SrCd (110) (space group #221), 16.9 Å film by r2SCAN+D3(BJ) → work function Φ 2.9 eV